Simulation summary

Q: What does PET-OMAD-S (machine-learned potential) give for In substituting for Cd in Li2CdGeSe4 [I-42m] (1 in 5)?
A: The substitution energy E_sub is 0.10 eV.

Task: estimate the PBE+D3(BJ) result for a sheet of WMoSe4 [Cc] (2 layers).
Answer: hole conductivity effective mass (directional harmonic mean) 1.230 mₑ

Q: What does DFT (PBE) give for the (0 1 0) face of orthorhombic Ta2O5 [No. 65] (film 13.1 angstroms in thickness)?
A: The electron affinity (EA) is 4.61 eV.
Experimentally, Ta2O5 (phase not stated) has an electron affinity of 3.3 eV.

Q: What does DFT (r2SCAN) give for V_{As}^{0} (next to 3 Al and 1 Ga) in trigonal AlGa5N4As2 [No. 156] (supercell of 36 atoms) (remark: doubtful)?
A: The net spin magnetic moment per cell is 0.125 Bohr magnetons and the largest single-site spin moment (m_max) is 0.022 Bohr magnetons.

Q: What does DFT (PBE) give for a neutral Cu vacancy (site 1 of 2) in Cu2ZnSnS4 [I-4] (32-atom cell)?
A: The mean radial shift ⟨Δr⟩ of the defect's first neighbours (negative if inward) is -0.034 Å and the largest host-atom relaxation distance is 0.077 Å.

Task: estimate the DFT (r2SCAN) result for the (1 1 0) face of half-Heusler SnAuY (film 4.7 angstroms in thickness).
Answer: avg. NN distance r_NN 2.793 Å, distance between the top and bottom atomic planes of the slab 2.511 Å and shortest interatomic distance 2.739 Å

Q: What does DFT (PBEsol) give for a neutral Sn vacancy (next to 1 Ge and 3 Si) in Sn2GeSi [P3m1] (32-atom cell)?
A: The average DOS within approximately ±0.4 eV of the Fermi level is 0.268 states/eV per atom.

Q: What does RPBE give for the (0001) face of β-Si3N4 (film 7.3 angstroms in thickness)?
A: The calculated electronic band gap is 1.83 eV.
As measured, bulk Si3N4 (amorphous) has a band gap of 5.0 eV (298 K).